Task: estimate the r2SCAN on r2SCAN+rVV10 geometries result for an isolated slab with 2 metal-atom layers built from bulk ferroelectric Pca21 ZrO₂ in the (111) orientation (polar axis along c, 1×2 cell, 1 O²⁻ moved from the negative to the positive face per 92 Å² cell, face polarity as cut) (remark: not checked against measurements).
Answer: energy of the parent bulk crystal relative to the bulk monoclinic (P21/c) phase 50.0 meV per cation

Q: What does PBEsol on r2SCAN+rVV10 geometries give for a free-standing Hf₀.₅Zr₀.₅O₂ slab (parent phase: tetragonal P42/nmc, orientation: (110), cation layers: 6) (indices based on a 3.6 × 3.6 × 5.2 Å unit cell, layered Hf/Zr ordering, 1 adsorbed HCl per face, 26 Å² surface cell) (remark: not checked against measurements)?
A: The energy of the parent bulk crystal relative to the bulk monoclinic (P21/c) phase is 106.6 meV per cation.

Q: What does r2SCAN on r2SCAN+rVV10 geometries give for an isolated slab with 5 metal-atom layers built from bulk ferroelectric Pca21 HfO₂ in the (111) orientation (polar c axis, 1×2 supercell, 3 F⁻ adsorbed on the positive surface and as many O replaced by F on the negative surface per 90 Å² cell) (remark: not checked against measurements)?
A: The energy of the parent bulk crystal relative to the bulk monoclinic (P21/c) phase is 61.7 meV per cation and the vacuum level (VL) offset of the +P face with respect to the −P face is 0.72 eV.